Computed values

Crystal & Space group & Case & Theory & Result \\
\hline
YIn2Ga9N12 & P1 & neutral Ga vacancy (site 4 of 9), 24-atom cell & GGA-PBE & mean outward relaxation of the nearest neighbours around the defect 0.146 Å; largest displacement magnitude among host-lattice atoms 0.276 Å \\
C3Hf2TaW & R3m & zirconium incorporated on the tantalum sublattice (Zr_Ta), 1/4 substitution & GGA-PBE & N(E) within ~0.4 eV of EF 0.445 states/eV per atom \\